Simulation summary

Within DFT-PBE, MnFe2Pd4Pt5 (Pmm2) (uniaxial strain ∥ [010]: +2%) is found to have a calculated VBM–CBM gap of 0.0 eV.